a-InGaZnO4, Ga atom (bonded to 4 O; 3.08 Å from the defect) at an O vacancy holding one H (charge -1; as H on metal; the missing O was bonded to 2 Ga and 1 Zn; nearest metals Ga at 1.9 Å, Zn at 2.1 Å, Ga at 2.7 Å, Ga at 3.1 Å and Zn at 3.4 Å); HSE06 on r²SCAN geometries (remark: such values missed their lab check; a learned potential made the glass; it may ionize in a larger cell; metals trap two of the electrons, and in HSE06 such forms are almost never as stable as charge +1); ⁷¹Ga QCC (C_Q) -14.4 MHz